First-principles data

amorphous Hf41Si11N48; r2SCAN meta-GGA (remark: not checked against measurements; a learned potential made the glass; so fast a quench may leave fewer than a real film has); mean number of N neighbors of a Si atom (within 2.2 Å): 1.1